Computed values

Task: estimate the r2SCAN+rVV10 result for InMo3Re3Te8 (indium molybdenum rhenium telluride) in R3.
Answer: mean atomic volume 25.0 Å³ per atom